crystal & space group & system & theory & remark & top optical phonon [cm⁻¹] \\
\hline
WO$_{3}$ (tungsten(VI) oxide) & Pm-3m, No. 221 & under uniaxial strain of -2% in the [110] direction & r2SCAN & without LO-TO splitting & 624 \\
SrAl2Si2 & P-3m1 & +2% uniaxial strain along [0001] & r2SCAN & without LO-TO splitting & 375 \\
ThY & Pm-3m, No. 221 & - & SevenNet-0 (machine-learned potential) & without LO-TO splitting & 70 \\
Al$_{2}$Rh & P4/mmm, No. 123 & sheared by +6.75% between the [100] and [001] axes & PET-OMat-S (machine-learned potential) & without LO-TO splitting & 382 \\